We ran r2SCAN + transition-state theory on oxygen vacancy in 2:1:1 amorphous In-Ga-Zn oxide (In:Ga:Zn cation ratio) (171-atom sample no. 4) (remark: a learned potential made the glass; not checked against measurements; corrected for the glass's own relaxation) and found that its Arrhenius E_a of defect diffusivity D, charge +2, 100–400 °C is 1.11 eV and its log10 D_0 (cm²/s), q = +2, 100–400 °C is -2.0.
We ran r2SCAN + transition-state theory on H interstitial in amorphous InGaZnO4 (168-atom sample no. 5) (remark: a learned potential made the glass; the activation energy is too high, to judge by measurements) and found that its Arrhenius E_a of defect diffusivity D, charge +1, 100–400 °C is 1.15 eV and its log10 D_0 (cm²/s), q = +1, 100–400 °C is -1.9.
When oxygen vacancy in 4:2:3 amorphous In-Ga-Zn oxide (In:Ga:Zn cation ratio) (mean over samples) is calculated with HSE06 (relaxed in HSE06) + transition-state theory with r2SCAN prefactors (remark: a learned potential made the glass; not checked against measurements), the Arrhenius E_a of defect diffusivity D, charge +2, 100–400 °C is 1.40 eV.
When oxygen vacancy in 3:2:1 amorphous In-Ga-Zn oxide (In:Ga:Zn cation ratio) (174-atom sample no. 2) is calculated with DD-PBE0 + transition-state theory with r2SCAN prefactors (remark: a learned potential made the glass; not checked against measurements; the highest saddle's energy is only estimated; corrected for the glass's own relaxation), the Arrhenius E_a of defect diffusivity D, charge +2, 100–400 °C is 1.45 eV and the log10 D_0 (cm²/s), q = +2, 100–400 °C is -0.5.
When oxygen vacancy in 3:1:1 amorphous In-Ga-Zn oxide (In:Ga:Zn cation ratio) (168-atom sample no. 8) is calculated with HSE06 (relaxed in HSE06) + transition-state theory with r2SCAN prefactors (remark: a learned potential made the glass; not checked against measurements), the Arrhenius E_a of defect diffusivity D, charge +2, 100–400 °C is 1.54 eV and the log10 D_0 (cm²/s), q = +2, 100–400 °C is -2.1.
We ran DD-PBE0 + transition-state theory with r2SCAN prefactors on interstitial H in amorphous In-Ga-Zn-O with an In:Ga:Zn atomic ratio of 1:1:4 (156-atom sample no. 1) (remark: a learned potential made the glass; the activation energy is too high, to judge by measurements) and found that its Arrhenius E_a of defect diffusivity D, charge +1, 100–400 °C is 1.11 eV and its log10 D_0 (cm²/s), q = +1, 100–400 °C is -1.2.
When interstitial H in amorphous In-Ga-Zn-O with an In:Ga:Zn atomic ratio of 2:1:3 (162-atom sample no. 3) is calculated with HISS + transition-state theory with r2SCAN prefactors (remark: a learned potential made the glass; the activation energy is too high, to judge by measurements), the Arrhenius E_a of defect diffusivity D, charge +1, 100–400 °C is 1.39 eV and the log10 D_0 (cm²/s), q = +1, 100–400 °C is -1.2.
When O vacancy in amorphous In–Ga–O with a cation ratio In:Ga of 1:1 (mean over samples) is calculated with HSE06 (relaxed in HSE06) + transition-state theory with r2SCAN prefactors (remark: a learned potential made the glass; not checked against measurements), the Arrhenius E_a of defect diffusivity D, charge +2, 100–400 °C is 1.37 eV.
When an O vacancy in amorphous In-Ga-Zn oxide (In:Ga:Zn = 5:1:6) (162-atom sample no. 3) is calculated with DD-PBE0 + transition-state theory with r2SCAN prefactors (remark: a learned potential made the glass; not checked against measurements; the highest saddle's energy is only estimated; corrected for the glass's own relaxation), the Arrhenius E_a of defect diffusivity D, charge +2, 100–400 °C is 1.45 eV and the log10 D_0 (cm²/s), q = +2, 100–400 °C is -2.8.
When an O vacancy in amorphous In-Zn oxide (In:Zn = 1:1) (162-atom sample no. 1) is calculated with HSE06 (relaxed in HSE06) + transition-state theory with r2SCAN prefactors (remark: a learned potential made the glass; not checked against measurements; corrected for the glass's own relaxation), the Arrhenius E_a of defect diffusivity D, charge +2, 100–400 °C is 1.08 eV and the log10 D_0 (cm²/s), q = +2, 100–400 °C is -1.6.
We ran DD-PBE0 + transition-state theory with r2SCAN prefactors on oxygen vacancy in 5:1:3 amorphous In-Ga-Zn oxide (In:Ga:Zn cation ratio) (mean over samples) (remark: a learned potential made the glass; not checked against measurements) and found that its Arrhenius E_a of defect diffusivity D, charge +2, 100–400 °C is 1.40 eV.
We ran r2SCAN + transition-state theory on O vacancy in amorphous Ga–Zn–O with a cation ratio Ga:Zn of 1:2 (156-atom sample no. 2) (remark: a learned potential made the glass; not checked against measurements; corrected for the glass's own relaxation) and found that its Arrhenius E_a of defect diffusivity D, charge +2, 100–400 °C is 1.78 eV and its log10 D_0 (cm²/s), q = +2, 100–400 °C is -2.2.
When a-In-Zn-O (In:Zn = 5:1) containing an H_i defect (174-atom sample no. 7) is calculated with HSE06 + transition-state theory with r2SCAN prefactors (remark: a learned potential made the glass; the activation energy is too high, to judge by measurements), the Arrhenius E_a of defect diffusivity D, charge +1, 100–400 °C is 1.08 eV and the log10 D_0 (cm²/s), q = +1, 100–400 °C is -2.3.
When O vacancy in amorphous In–Zn–O with a cation ratio In:Zn of 1:2 (mean over samples) is calculated with HSE06 + transition-state theory with r2SCAN prefactors (remark: a learned potential made the glass; not checked against measurements), the Arrhenius E_a of defect diffusivity D, charge +2, 100–400 °C is 1.19 eV.
When an O vacancy in amorphous In2O3 (180-atom sample no. 1) is calculated with HSE06 + transition-state theory with r2SCAN prefactors (remark: a learned potential made the glass; not checked against measurements; corrected for the glass's own relaxation; a lower path may be missing), the Arrhenius E_a of defect diffusivity D, charge +2, 100–400 °C is 0.85 eV and the log10 D_0 (cm²/s), q = +2, 100–400 °C is -1.6.
We ran HISS + transition-state theory with r2SCAN prefactors on a-In-Zn-O (In:Zn = 1:5) containing an H_i defect (150-atom sample no. 4) (remark: a learned potential made the glass; the activation energy is too high, to judge by measurements) and found that its Arrhenius E_a of defect diffusivity D, charge +1, 100–400 °C is 1.10 eV and its log10 D_0 (cm²/s), q = +1, 100–400 °C is -2.6.
We ran DD-PBE0 + transition-state theory with r2SCAN prefactors on a-Ga-Zn-O (Ga:Zn = 1:5) containing an H_i defect (150-atom sample no. 5) (remark: a learned potential made the glass; the activation energy is too high, to judge by measurements) and found that its Arrhenius E_a of defect diffusivity D, charge +1, 100–400 °C is 1.37 eV and its log10 D_0 (cm²/s), q = +1, 100–400 °C is 0.0.
When interstitial H in amorphous In-Ga-Zn oxide (In:Ga:Zn = 2:3:1) (mean over samples) is calculated with r2SCAN + transition-state theory (remark: a learned potential made the glass; the activation energy is too high, to judge by measurements), the Arrhenius E_a of defect diffusivity D, charge +1, 100–400 °C is 1.32 eV.
When interstitial H in amorphous In-Ga-Zn oxide (In:Ga:Zn = 4:1:1) (174-atom sample no. 6) is calculated with r2SCAN + transition-state theory (remark: a learned potential made the glass; the activation energy is too high, to judge by measurements), the Arrhenius E_a of defect diffusivity D, charge +1, 100–400 °C is 1.37 eV and the log10 D_0 (cm²/s), q = +1, 100–400 °C is -0.6.
We ran HSE06 (relaxed in HSE06) + transition-state theory with r2SCAN prefactors on O vacancy in amorphous In–Ga–O with a cation ratio In:Ga of 2:1 (180-atom sample no. 3) (remark: a learned potential made the glass; not checked against measurements) and found that its Arrhenius E_a of defect diffusivity D, charge +2, 100–400 °C is 1.29 eV and its log10 D_0 (cm²/s), q = +2, 100–400 °C is -0.2.
We ran HISS + transition-state theory with r2SCAN prefactors on interstitial H in amorphous In-Ga-Zn-O with an In:Ga:Zn atomic ratio of 2:2:1 (168-atom sample no. 4) (remark: a learned potential made the glass; the activation energy is too high, to judge by measurements) and found that its Arrhenius E_a of defect diffusivity D, charge +1, 100–400 °C is 1.41 eV and its log10 D_0 (cm²/s), q = +1, 100–400 °C is -1.3.
When a-Ga-Zn-O (Ga:Zn = 1:1) containing an H_i defect (162-atom sample no. 6) is calculated with r2SCAN + transition-state theory (remark: a learned potential made the glass; the activation energy is too high, to judge by measurements), the Arrhenius E_a of defect diffusivity D, charge +1, 100–400 °C is 1.10 eV and the log10 D_0 (cm²/s), q = +1, 100–400 °C is -2.1.
We ran DD-PBE0 + transition-state theory with r2SCAN prefactors on a-In-Ga-O (In:Ga = 3:1) containing an H_i defect (180-atom sample no. 5) (remark: a learned potential made the glass; the activation energy is too high, to judge by measurements) and found that its Arrhenius E_a of defect diffusivity D, charge +1, 100–400 °C is 1.57 eV and its log10 D_0 (cm²/s), q = +1, 100–400 °C is -1.1.
When interstitial H in amorphous In-Ga-Zn-O with an In:Ga:Zn atomic ratio of 10:1:1 (177-atom sample no. 3) is calculated with HISS + transition-state theory with r2SCAN prefactors (remark: a learned potential made the glass; the activation energy is too high, to judge by measurements), the Arrhenius E_a of defect diffusivity D, charge +1, 100–400 °C is 1.30 eV and the log10 D_0 (cm²/s), q = +1, 100–400 °C is -1.1.